WGeSi (No. 107), (100) facet, slab thickness = 11.4 Å; DFT-LDA; work function Φ 4.89 eV